Simulation summary

Calculations on defect pyrochlore O3TaTl with HSE06 hybrid DFT yield a calculated energy gap of 1.03 eV.